First-principles data

We ran DFT (PBEsol) on Al5NP4 [R3m] and found that its C<sub>13</sub> is 55.30 GPa, its C<sub>33</sub> is 201.3 GPa, its C<sub>44</sub> is 39.98 GPa, its Poisson's ratio from the Hill-averaged bulk and shear moduli is 0.307, its calculated Vickers hardness (empirical relation) is 6.351 GPa and its longitudinal wave velocity of the polycrystalline aggregate is 7.819 km s⁻¹.